DFT results

## bare non-crystalline HfO₂, surface Hf atom (bonded to 5 O, and to O of the adsorbate; 1.7 Å below the adsorbate-free surface's top heavy atom) beside reacted acetic acid (split into C2H3O2 (on Hf) and H (on O)), coverage 0.84 × 10¹⁴ cm⁻²
r2SCAN ΔSCF on r2SCAN+rVV10 geometries results
remark: its lab check passed, but had no case like this; one small patch, and a learned potential made the glass; its calibration, in a metal, may not carry over; other products may be lower; less sure for a transition metal in a compound
Hf 4f7/2 core-level binding energy (CLBE, from the surface's pre-adsorption vacuum level, aligned to one measured peak): 22.02 eV